Computed values

Formula, Symmetry, System, Method, Remark, Result
Ti3WRu4, R-3m, "neutral Ru vacancy (next to 7 Ti and 1 W), 32-atom cell", optB88-vdW, -, density of states within about 0.4 eV of the Fermi energy 0.943 states/eV per atom
SnHg3Se4, Pmn21, "(110) surface, 11.4 Å film", rev-vdW-DF2, -, electron affinity χ 3.68 eV
TiIrCoGe(100) slab, I-4m2, film thickness 3.8 Å, vdW-DF-cx, doubtful: it includes the strain energy of another functional's geometry, surface energy γ 2.45 J m⁻²
Mo2NbVSe8, Pmm2, -, DFT (r2SCAN), -, magnetic moment 0.11 μB per atom
Pd7ZnAs2Te2, C2/m, "indium dopant on a palladium site (InPd) (6-fold site), 1 in every 28 substituted", DFT (PBEsol), -, density of states within about 0.4 eV of the Fermi energy 0.428 states/eV per atom
LaPdGeP, P4/nmm, "neutral La vacancy, 32-atom cell, from the pure elements", r²SCAN+rVV10, -, formation energy E_f 5.69 eV
HfSn4SSe9, -, sheet, hybrid DFT (HSE06), doubtful, ionization potential (IP) 6.44 eV
Ho2CF2, -, "(11-20) film, about 7 Å thick", DFT (PBEsol), -, ionization potential (IP) 2.82 eV
Nb2MoCo(110) slab, P4/mmm, film thickness 6.7 Å, DFT (r2SCAN), -, magnetic moment 0.31 μB per atom
AlB2-type VB2(10-11) slab, P6/mmm, film thickness 11.7 Å, DFT-LDA, doubtful: it includes the strain energy of another functional's geometry, surface energy γ 2.66 J m⁻²
ordered Ta0.5Nb0.5C, P4/nmm, "hafnium dopant on a niobium site (HfNb), 1 in every 8 substituted", DFT (r2SCAN), -, density of states within about 0.4 eV of the Fermi energy 0.316 states/eV per atom
Hf6Al2N, Fm-3m, "neutral carbon interstitial (C_i), 36-atom supercell, elemental reference states", DFT (PBEsol), -, formation energy E_f -0.75 eV
LaYSiO5, Pc, "indium dopant on a silicon site (InSi) (site 1 of 2), 1 in every 4 substituted", HISS, doubtful, calculated largest energy gap near the Fermi level 3.133 eV
Cs2RbMnO4(100) slab, Imm2, film thickness 6.3 Å, r²SCAN+rVV10, doubtful: it includes the strain energy of another functional's geometry, surface energy γ 0.40 J m⁻²
SrPdTe(110) slab, I4_1md, film thickness 9.4 Å, hybrid DFT (HSE06), -, mean nearest-neighbor separation 2.804 Å; geometric slab thickness excluding atomic radii 8.347 Å; shortest interatomic distance 2.571 Å
BaAl2Te4, P4/nbm, "(100) surface, 16.9 Å film", r²SCAN+D3(BJ), -, electron affinity χ 3.56 eV
Zr2Pt3Si4, P21/c, "neutral Si-on-Pt antisite (7-fold site), 36-atom cell", hybrid DFT (HSE06), -, density of states within about 0.4 eV of the Fermi energy 0.258 states/eV per atom
Sc2Ag3, I4/mmm, "neutral scandium antisite on the silver site (ScAg) (next to 6 Ag and 8 Sc), in the scandium-rich limit, using a cell of 25 atoms", OFR2, doubtful: it includes the strain energy of another functional's geometry, formation energy E_f 0.57 eV
TiPo, P63/mmc, "(11-20) surface, 5.6 Å film", TM, -, density of states within about 0.4 eV of the Fermi energy 1.119 states/eV per atom
Cd2In2O5, R3m, "(11-20) surface, 7.1 Å film", hybrid DFT (HSE06), -, calculated band gap 1.92 eV
Pt4SSe5Te2, P3m1, "arsenic dopant on a tellurium site (AsTe) (site 1 of 2), 1 in every 6 substituted", optB88-vdW, -, density of states within about 0.4 eV of the Fermi energy 0.293 states/eV per atom
La2Rh4Ge3Si, P-4m2, "Au substituting for Rh (site 1 of 3), 1 in 16", MS-B86bl, doubtful: it includes the strain energy of another functional's geometry, substitution energy E_sub 0.91 eV
In3Te4, R-3m, "lead dopant on an indium site (PbIn) (site 1 of 2), 1 in every 12 substituted", TM, doubtful: it includes the strain energy of another functional's geometry, substitution energy E_sub 0.14 eV
Rb2TcCl2Br4(101) slab, I4/mmm, film thickness 11.7 Å, DFT (r2SCAN), -, workfunction 5.34 eV
Sr2Ca2Mg2P2BiSb, Cm, -, DFT (PBEsol), -, formation energy per atom -0.97 eV/atom
Sc2HfCu, -, "(110) film, slab thickness of about 9 Å, indexed in the ordered cell, Cu atoms nearest the surface replaced with Mn", HISS, -, magnetic moment 0.31 μB per atom
BaCuGe3, Fmm2, -, MACE-MPA-0 (machine-learned potential), -, Hill shear modulus 23.62 GPa; polycrystalline Young's modulus (Hill) 62.08 GPa; ν_VRH 0.314; longitudinal sound velocity v_l (polycrystalline) 3.717 km s⁻¹; shear sound speed (polycrystalline) 1.935 km s⁻¹; Θ_D (elastic) 229.9 K
ThCuAsO, P4/nmm, "(100) surface, 3.9 Å film", N12-SX, -, calculated band gap 0.36 eV
ordered CoGa0.5Al0.5, -, "(110) film, thickness: approx. 8 Å", DFT (PBEsol), -, unit cell dimension a 4.002 Å; length of lattice vector b 5.660 Å; mean nearest-neighbor separation 2.413 Å; thickness excluding van der Waals radii 6.323 Å
LiCaGaF6, P312, "neutral fluorine self-interstitial (F_i), 27 atoms per supercell", vdW-DF-cx, -, total spin magnetic moment of the cell 1 Bohr magnetons; maximum local spin moment 0.559 Bohr magnetons
In2GaAlP2As2, C2, -, DFT (r2SCAN), -, calculated band gap 1.37 eV
MgInSiN3, Cc, "germanium dopant on a silicon site (GeSi), 1 in every 8 substituted", DFT (r2SCAN), -, substitution energy E_sub 2.56 eV